We ran r2SCAN meta-GGA on Nb5N4 [Cm] and found that its energy of formation is -1.16 eV/atom.

We ran r2SCAN meta-GGA on LiBaLaTeS2 [Pnma, No. 62] and found that its energy of formation is -2.07 eV/atom.

When RhAs3 (rhodium arsenide) [Im-3, No. 204] is calculated with r2SCAN meta-GGA, the energy of formation is -0.49 eV/atom.

We ran r2SCAN meta-GGA on PdTiO4 (palladium titanium oxide) [I41md, No. 109] (without spin polarization) and found that its energy of formation is -1.86 eV/atom.

We ran r2SCAN meta-GGA on Cs5Ca10Br2Cl2F21 [Cmcm] and found that its energy of formation is -3.72 eV/atom.

When YMo4N5 (yttrium molybdenum nitride) [C2/m, No. 12] is calculated with r2SCAN meta-GGA, the energy of formation is -0.57 eV/atom.

When NbPd3Te3 [Pmmn] is calculated with r2SCAN+rVV10, the energy of formation is -0.36 eV/atom.

We ran r2SCAN+rVV10 on intermetallic Pd2Hg3 [I4/mmm, No. 139] and found that its energy of formation is -0.17 eV/atom.

When ZrRu2O7 (zirconium ruthenium oxide) [P21/c, No. 14] is calculated with r2SCAN+rVV10, the energy of formation is -1.86 eV/atom.

We ran r2SCAN meta-GGA on Ba2AuAs (barium gold arsenide) [Fm-3m, No. 225] and found that its energy of formation is -1.14 eV/atom.

We ran r2SCAN+rVV10 on Cu3Ga2P4 [Amm2] and found that its energy of formation is -0.27 eV/atom.

We ran r2SCAN meta-GGA on PbSi6 (lead silicide) [R-3, No. 148] and found that its energy of formation is 0.15 eV/atom.

When Ta3Mo3C (tantalum molybdenum carbide) [P4/mmm, No. 123] is calculated with r2SCAN meta-GGA, the energy of formation is -0.26 eV/atom.

When CrTeI [R3m, No. 160] is calculated with r2SCAN+rVV10, the energy of formation is -0.54 eV/atom.

When Ba4CoS5 (barium cobalt sulfide) [Pnma, No. 62] is calculated with r2SCAN meta-GGA, the energy of formation is -2.00 eV/atom.

We ran r2SCAN+U on CoPtGa2O6 (cobalt platinum gallium oxide) [P-1, No. 2] and found that its energy of formation is -1.52 eV/atom.

When CuIn2Ge2N5 [Cmc21, No. 36] is calculated with r2SCAN meta-GGA, the energy of formation is -0.05 eV/atom.

When PbF (lead fluoride) [R-3m, No. 166] is calculated with r2SCAN+rVV10, the energy of formation is -1.42 eV/atom.

We ran r2SCAN meta-GGA on ZnHfO3 (zinc hafnium oxide) [Imma, No. 74] and found that its energy of formation is -2.84 eV/atom.

We ran r2SCAN meta-GGA on intermetallic Mn4Hg [I4/m, No. 87] and found that its energy of formation is 0.04 eV/atom.

We ran r2SCAN+rVV10 on IrTaO5 (iridium tantalum oxide) [Pmma, No. 51] and found that its energy of formation is -1.95 eV/atom.

When La2Cr2B3 [Cmm2] is calculated with r2SCAN meta-GGA, the energy of formation is -0.19 eV/atom.

When Mn3Al2Sn5Si4 (manganese aluminum tin silicide) [P4/mmm, No. 123] is calculated with r2SCAN meta-GGA, the energy of formation is -0.07 eV/atom.

We ran r2SCAN meta-GGA on Sr2Co2N3 (strontium cobalt nitride) [P-4m2, No. 115] and found that its energy of formation is -0.46 eV/atom.

When (ClOF3)(ClF3) [P212121, No. 19] is calculated with r2SCAN+rVV10, the energy of formation is -0.64 eV/atom.

When Co3O4 [Fd-3m] is calculated with r2SCAN+U+rVV10, the energy of formation is -1.29 eV/atom. As measured, it has a formation enthalpy of -891 kJ/mol (298 K).

When SrIn2GeO6 [Cmmm, No. 65] is calculated with r2SCAN meta-GGA, the energy of formation is -1.94 eV/atom.

When LaThC [R3m] is calculated with r2SCAN+rVV10, the energy of formation is -0.25 eV/atom.

We ran r2SCAN+rVV10 on NaHgSb (sodium mercury antimonide) [F-43m, No. 216] and found that its energy of formation is -0.32 eV/atom.

When Er(OH)Se [Pnnm] is calculated with r2SCAN+rVV10, the energy of formation is -2.22 eV/atom.

When ZnCoO2 (zinc cobalt oxide) [I-42d, No. 122] is calculated with r2SCAN+U, the energy of formation is -1.46 eV/atom.

When Ca3Ga3As4 (calcium gallium arsenide) [C2/m, No. 12] is calculated with r2SCAN meta-GGA, the energy of formation is -0.86 eV/atom.